{"formula": "gaseous APTES", "case": "name: (3-aminopropyl)triethoxysilane", "xc": "ωB97X-D3(BJ)", "length of the C–N bond [Å]": 1.461, "length of the N–H bond [Å]": 1.014, "shortest C–H bond length [Å]": 1.100, "maximum bond length d_max(C–H) [Å]": 1.105, "shortest C–C bond length [Å]": 1.519, "greatest internuclear distance between two C atoms bonded to each other [Å]": 1.537}
{"formula": "gaseous PhCN⁺", "case": "doublet, cation of: benzonitrile", "xc": "ωB97X-D3(BJ)", "length of the C–N bond [Å]": 1.160, "shortest C–C bond length [Å]": 1.370, "greatest internuclear distance between two C atoms bonded to each other [Å]": 1.440, "length of the C–H bond [Å]": 1.093}